Computed values

| crystal | case | theory | remark | Hirshfeld magnetic moment of Co [Bohr magnetons] | total magnetisation [Bohr magnetons] |
|---|---|---|---|---|---|
| single Co atom on freestanding 1T-HfSe2 monolayer with two Se vacancies at nearest sites on opposite faces | at its adsorption site | r²SCAN+rVV10 | the spin state depends on the k-mesh | 0.64 | 1 |